DFT results

Crystal	Symmetry	System	Functional	Remark	Surface formation energy [J/m2]	experiment
NbTiO4	Cmmm	(010) surface, 13.6 Å film	DFT (PBE)	-	0.4	-
hexagonal K3Sb	-	(0001) surface plane, 5.3 Å film	DFT (PBEsol)	-	0.2	-
cubic Cs2SnCl6	#225	(111) surface plane, 17.3 Å film	DFT (LDA)	-	0.1	-
tetragonal ordered MgSn0.5Si0.5N2	#82	(100) surface plane, 11.8 Å film	WC	doubtful: it includes the strain energy of another functional's geometry	2.9	-
cotunnite (PbCl2)	-	(010) surface plane, 6.7 Å film	PET-OMAD-S (machine-learned potential)	-	0.2	-
hexagonal ThCu2	#191	(11-20) surface plane, 10.8 Å film	optB86b-vdW	doubtful: it includes the strain energy of another functional's geometry	1.7	-
quartz (SiO2)	#154	(0001) surface plane, 12.7 Å film	PET-OMat-S (machine-learned potential)	-	2.2	SiO2 (quartz, P3121): mean surface energy = 0.78 J/m² (powder)
orthorhombic ordered Ba0.5Sr0.5ZnOS	#38	(010) surface plane, 3.9 Å film	DFT (r2SCAN)	-	0.6	-
tetragonal CaLaAlO4	#107	(100) surface plane, 3.7 Å film	vdW-DF-C09	doubtful: it includes the strain energy of another functional's geometry	1.5	-
orthorhombic Ir2Co	#71	(100) surface plane, 6.7 Å film	DFT (PBEsol)	-	3.1	-
cubic TiPtSi	#216	(110) surface plane, 8.3 Å film	revPBE	doubtful: it includes the strain energy of another functional's geometry	1.9	-
trigonal MgCd2O3	#156	(11-20) surface plane, 5.1 Å film	RPBE	doubtful: it includes the strain energy of another functional's geometry	0.9	-